{"formula": "orthorhombic C8O4Se2", "sg": "Pnnm", "case": "under 0.5 GPa", "xc": "revM11", "theoretical minimum direct energy gap [eV]": 7.101}
{"formula": "tetragonal AgCu", "sg": "P4/mmm", "case": "-1% [100] uniaxial strain", "xc": "HSE06", "remark": "doubtful", "Fermi velocity averaged over the Fermi surface [10⁵ m/s]": 15.08}
{"formula": "orthorhombic FePt2Mn", "sg": "Pmmm", "xc": "PET-OMat-S (machine-learned potential)", "remark": "not the ground state", "average volume per atom [Å3/atom]": 14}
{"formula": "orthorhombic SrCaAuN", "sg": "Cmcm", "xc": "SevenNet-l3i5 (machine-learned potential)", "incompressibility [GPa]": 46}
{"formula": "tetragonal RuPd3Ge2Si2", "sg": "P4mm", "case": "+0.75% (001) biaxial strain", "xc": "PBEsol", "average volume per atom [Å3/atom]": 15}
{"formula": "Ti5Cd3", "sg": "Cmmm", "xc": "PET-OMat-S (machine-learned potential)", "remark": "without LO-TO splitting", "highest-frequency Γ mode without LO–TO splitting [1/cm]": 215}
{"formula": "Ag2CoSnS4", "sg": "I-4", "case": "-1% biaxial strain in the (001) plane", "xc": "r2SCAN", "lattice parameter a [Å]": 5.708, "unit-cell parameter c [Å]": 11.00, "theoretical density [g/cm3]": 4.831, "nearest-neighbor distance averaged over all atoms [Å]": 2.361, "smallest first-neighbour distance of cobalt [Å]": 2.275, "longest center-to-vertex distance in the Co coordination polyhedron [Å]": 2.275}
{"formula": "OsCl4", "sg": "Cmmm", "xc": "GW (G0W0 from r2SCAN)", "theoretical E_g [eV]": 2.3}
{"formula": "Na6Si2O7", "sg": "P2/c", "xc": "r2SCAN", "theoretical density [g/cm3]": 2.624, "nearest-neighbor distance averaged over all atoms [Å]": 1.872, "lattice parameter a [Å]": 8.328, "b lattice parameter [Å]": 5.228, "unit-cell parameter c [Å]": 10.15, "lattice angle β of the conventional cell [deg]": 118.8}
{"formula": "trigonal PbMn2Cl6", "sg": "P-31m", "case": "-1% [0001] uniaxial strain", "xc": "r2SCAN", "remark": "doubtful", "harmonic mean of the directional hole effective masses [m₀]": 1.389}
{"formula": "rhombohedral BeZn6S7", "sg": "R3m", "xc": "PBEsol", "theoretical minimum direct energy gap [eV]": 2.300}
{"formula": "monoclinic YWN3", "sg": "C2/c", "case": "under 2.5 GPa", "xc": "PBEsol", "theoretical E_g [eV]": 2.4}
{"formula": "cubic La6Al2NO", "sg": "Fm-3m", "case": "biaxially strained by -3% in the (110) plane, cell otherwise fixed", "xc": "r2SCAN", "energy relative to the unstrained structure [meV per atom]": 26.47, "mean in-plane stress σ_∥ (positive = tensile) [GPa]": -5.754}
{"formula": "AgLaPt2Al2", "sg": "P-3m1", "xc": "PET-MAD-S 1.6 (machine-learned potential)", "Voigt–Reuss–Hill shear modulus [GPa]": 42.02, "Hill Young's modulus E_H [GPa]": 110.8, "elastic stiffness coefficient c11 [GPa]": 184.7, "elastic stiffness coefficient c12 [GPa]": 87.87, "elastic stiffness coefficient c13 [GPa]": 68.00, "elastic stiffness coefficient c33 [GPa]": 124.6}
{"formula": "hexagonal Cs3Cl2Br", "sg": "P-6m2", "case": "+0.8% [0001] uniaxial strain", "xc": "LDA", "remark": "doubtful", "harmonic mean of the directional hole effective masses [m₀]": 3.400}
{"formula": "cubic Li2CdIn", "sg": "F-43m", "xc": "PET-OMAD-S (machine-learned potential)", "average volume per atom [Å3/atom]": 18}